Pb3(AsO4)2 (R-3m, no. 166) | r2SCAN meta-GGA | electrons per atom (filled shells, As 4p) 1.2 | band centre from the valence band top (filled shells, As 4p) -4.69 eV | electrons per atom (filled shells, O 2p) 5.0 | band centre from the valence band top (filled shells, O 2p) -2.45 eV
C2H7N7O3 (Fdd2, no. 43) | r2SCAN+rVV10 | electrons per atom (filled shells, N 2p) 3.1 | band centre from the valence band top (filled shells, N 2p) -5.37 eV
Y2RhSn2 (C2/m, no. 12) | r2SCAN meta-GGA | electrons per atom (filled shells, Sn 5p) 2.9 | band centre from the Fermi level (filled shells, Sn 5p) -2.67 eV
La4Pt2Au3 (P-3m1, no. 164) | r2SCAN meta-GGA | electrons per atom (filled shells, La 5d) 2.2 | band centre from the Fermi level (filled shells, La 5d) -2.69 eV | electrons per atom (filled shells, La 4f) 0.2 | band centre from the Fermi level (filled shells, La 4f) -2.46 eV | electrons per atom (filled shells, Pt 5d) 8.9 | band centre from the Fermi level (filled shells, Pt 5d) -3.38 eV
Ba3Zn3Ga (C2/m) | r2SCAN meta-GGA | electrons per atom (filled shells, Ba 5p) 6.0 | band centre from the Fermi level (filled shells, Ba 5p) -14.20 eV | electrons per atom (filled shells, Zn 3d) 10 | band centre from the Fermi level (filled shells, Zn 3d) -7.27 eV | electrons per atom (filled shells, Ga 4s) 1.7 | band centre from the Fermi level (filled shells, Ga 4s) -5.87 eV
Sr3In4Sn4 (Immm, no. 71) | r2SCAN meta-GGA | electrons per atom (filled shells, In 5s) 1.4 | band centre from the Fermi level (filled shells, In 5s) -5.14 eV | electrons per atom (filled shells, In 5p) 2.0 | band centre from the Fermi level (filled shells, In 5p) -3.40 eV | electrons per atom (filled shells, Sn 5s) 1.5 | band centre from the Fermi level (filled shells, Sn 5s) -7.22 eV
La8Bi3AsTe4 (R-3m, no. 166) | r2SCAN+rVV10 | electrons per atom (filled shells, La 5d) 2.1 | electrons per atom (filled shells, La 4f) 0.2 | band centre from the Fermi level (filled shells, La 4f) -1.99 eV | electrons per atom (filled shells, Bi 6s) 1.5 | band centre from the Fermi level (filled shells, Bi 6s) -10.88 eV | electrons per atom (filled shells, Bi 6p) 3.7
Sr2Zn5Al (Cmcm, no. 63) | r2SCAN meta-GGA | electrons per atom (filled shells, Zn 3d) 10 | band centre from the Fermi level (filled shells, Zn 3d) -7.34 eV | electrons per atom (filled shells, Al 3p) 3.3 | band centre from the Fermi level (filled shells, Al 3p) -1.59 eV